DFT (LDA) run on HgCdC4N4S4 (space group I-4), uniaxial strain ε = +1.5% along [100] finished: V/N = 18.0 Å3/atom
DFT (PBEsol) run on GeSi9C2 (space group Pmm2), uniaxial strain ε = +1.6% along [100] finished: V/N = 16.5 Å3/atom